Calculated properties

According to r2SCAN meta-GGA, K3Nd(PO4)2 (space group P21/m) has an energy separation between the two highest valence bands of 0.00 eV. According to r2SCAN+rVV10, monoclinic CaPb2SnS4 (space group P2/m, #10) has an energy separation between the two highest valence bands of 2.39 eV. According to r2SCAN+rVV10, tetragonal AcOI (space group P4/nmm, #129) has an energy separation between the two highest valence bands of 0.00 eV. According to r2SCAN meta-GGA, monoclinic Zn2Ge2As3P (space group C2, #5) has an energy separation between the two highest valence bands of 0.02 eV. According to r2SCAN+rVV10, rhombohedral Ag2PtBr6 (space group R-3, #148) has an energy separation between the two highest valence bands of 0.00 eV. At the r2SCAN+rVV10 level, RbCaBr2F (space group P4/mmm) shows an energy separation between the two highest valence bands of 0.10 eV. At the r2SCAN meta-GGA level, monoclinic CaGeO3 (space group C2/c, #15) shows an energy separation between the two highest valence bands of 0.00 eV. At the r2SCAN+rVV10 level, rhombohedral RbNaHg2Br6 (space group R-3, #148) shows an energy separation between the two highest valence bands of 0.00 eV.